Computed values

With r²SCAN, we obtain for HfCo4Au (F-43m) a 450 nm reflectance of 51 %, a 550 nm reflectance of 55 %, a 633 nm reflectance of 56 % and a 650 nm reflectance of 57 %.
With r²SCAN, we obtain for CrPtB (Cmcm) a 450 nm reflectance of 53 %, a 550 nm reflectance of 60 %, a 633 nm reflectance of 64 % and a 650 nm reflectance of 65 %.
With r²SCAN, we obtain for Ca2HfPt4Ge3 (P-4m2) a 450 nm reflectance of 46 %, a 550 nm reflectance of 45 %, a 633 nm reflectance of 41 % and a 650 nm reflectance of 41 %.
Calculations on ThIr2 (Fd-3m) with r²SCAN yield a 450 nm reflectance of 51 %, a 550 nm reflectance of 63 %, a 633 nm reflectance of 58 % and a 650 nm reflectance of 57 %.
With r²SCAN, we obtain for Sr2Zn3AlSn4 (P-4m2) a 450 nm reflectance of 59 %, a 550 nm reflectance of 56 %, a 633 nm reflectance of 55 % and a 650 nm reflectance of 55 %.
Calculations on PaNiRh2 (P4/mmm) with r²SCAN yield a 450 nm reflectance of 49 %, a 550 nm reflectance of 47 %, a 633 nm reflectance of 47 % and a 650 nm reflectance of 47 %.
With r²SCAN, we obtain for La2ScRh3As4 (P-4m2) a 450 nm reflectance of 42 %, a 550 nm reflectance of 41 %, a 633 nm reflectance of 40 % and a 650 nm reflectance of 41 %.
Calculations on CaRh3Si2 (P6/mmm) with r²SCAN yield a 450 nm reflectance of 52 %, a 550 nm reflectance of 66 %, a 633 nm reflectance of 64 % and a 650 nm reflectance of 64 %.
With r²SCAN, we obtain for TiNbAlC (P-3m1) a 450 nm reflectance of 46 %, a 550 nm reflectance of 42 %, a 633 nm reflectance of 48 % and a 650 nm reflectance of 49 %.
Calculations on Sc2HfRu2 (Cmmm) with r²SCAN yield a 450 nm reflectance of 41 %, a 550 nm reflectance of 49 %, a 633 nm reflectance of 55 % and a 650 nm reflectance of 56 %.
Calculations on TiCuP (Pnma) with r²SCAN yield a 450 nm reflectance of 44 %, a 550 nm reflectance of 44 %, a 633 nm reflectance of 48 % and a 650 nm reflectance of 50 %.
With r²SCAN, we obtain for YIn2Sn (I-4m2) a 450 nm reflectance of 71 %, a 550 nm reflectance of 72 %, a 633 nm reflectance of 69 % and a 650 nm reflectance of 67 %.
With r²SCAN, we obtain for BaAgZn (P-6m2) a 450 nm reflectance of 63 %, a 550 nm reflectance of 65 %, a 633 nm reflectance of 69 % and a 650 nm reflectance of 70 %.
With r²SCAN, we obtain for Mn3S4 (Fd-3m) a 450 nm reflectance of 30 %, a 550 nm reflectance of 29 %, a 633 nm reflectance of 26 % and a 650 nm reflectance of 27 %.
With r²SCAN, we obtain for LaV2Ge2 (I4/mmm) a 450 nm reflectance of 44 %, a 550 nm reflectance of 50 %, a 633 nm reflectance of 49 % and a 650 nm reflectance of 49 %.
With r²SCAN, we obtain for BaRh2Zn (R3m) a 450 nm reflectance of 45 %, a 550 nm reflectance of 50 %, a 633 nm reflectance of 52 % and a 650 nm reflectance of 53 %.
Calculations on ScAg2Au8 (C2/m) with r²SCAN yield a 450 nm reflectance of 53 %, a 550 nm reflectance of 62 %, a 633 nm reflectance of 70 % and a 650 nm reflectance of 71 %.
Calculations on Mg2Pt4CuSi3 (P-4m2) with r²SCAN yield a 450 nm reflectance of 51 %, a 550 nm reflectance of 62 %, a 633 nm reflectance of 65 % and a 650 nm reflectance of 66 %.
Calculations on La2PtSe (R-3m) with r2SCAN+rVV10 yield a 450 nm reflectance of 25 %, a 550 nm reflectance of 17 %, a 633 nm reflectance of 22 % and a 650 nm reflectance of 27 %.
Calculations on RuRh3Zn2 (P4/mmm) with r²SCAN yield a 450 nm reflectance of 68 %, a 550 nm reflectance of 69 %, a 633 nm reflectance of 70 % and a 650 nm reflectance of 70 %.
Calculations on Pt2Te3 (R-3m) with r2SCAN+rVV10 yield a 450 nm reflectance of 56 %, a 550 nm reflectance of 67 %, a 633 nm reflectance of 66 % and a 650 nm reflectance of 65 %.
With r²SCAN, we obtain for VRuGe (P-3m1) a 450 nm reflectance of 54 %, a 550 nm reflectance of 52 %, a 633 nm reflectance of 54 % and a 650 nm reflectance of 55 %.
Calculations on YScCo2Ge2 (P-3m1) with r²SCAN yield a 450 nm reflectance of 37 %, a 550 nm reflectance of 43 %, a 633 nm reflectance of 48 % and a 650 nm reflectance of 49 %.
With r²SCAN, we obtain for LaAgZn2 (Fm-3m) a 450 nm reflectance of 54 %, a 550 nm reflectance of 61 %, a 633 nm reflectance of 62 % and a 650 nm reflectance of 62 %.
Calculations on La3PdAl3Ge2 (P-62m) with r²SCAN yield a 450 nm reflectance of 51 %, a 550 nm reflectance of 55 %, a 633 nm reflectance of 55 % and a 650 nm reflectance of 54 %.
With r²SCAN, we obtain for Zr2MoRh (Fm-3m) a 450 nm reflectance of 54 %, a 550 nm reflectance of 51 %, a 633 nm reflectance of 59 % and a 650 nm reflectance of 59 %.
With r²SCAN, we obtain for ScPt6Sn (P4/mmm) a 450 nm reflectance of 66 %, a 550 nm reflectance of 56 %, a 633 nm reflectance of 58 % and a 650 nm reflectance of 59 %.
Calculations on Sr2AuSn6 (Amm2) with r²SCAN yield a 450 nm reflectance of 54 %, a 550 nm reflectance of 60 %, a 633 nm reflectance of 64 % and a 650 nm reflectance of 64 %.
With r²SCAN, we obtain for La6CN2F3 (C2/m) a 450 nm reflectance of 15 %, a 550 nm reflectance of 32 %, a 633 nm reflectance of 49 % and a 650 nm reflectance of 53 %.
Calculations on Zr3CoNi (C2/m) with r²SCAN yield a 450 nm reflectance of 55 %, a 550 nm reflectance of 58 %, a 633 nm reflectance of 61 % and a 650 nm reflectance of 62 %.
With r²SCAN, we obtain for AgAu6Ga (P4/mmm) a 450 nm reflectance of 52 %, a 550 nm reflectance of 51 %, a 633 nm reflectance of 78 % and a 650 nm reflectance of 81 %.
With r2SCAN+rVV10, we obtain for La4SbP3 (Pmmm) a 450 nm reflectance of 34 %, a 550 nm reflectance of 31 %, a 633 nm reflectance of 33 % and a 650 nm reflectance of 34 %.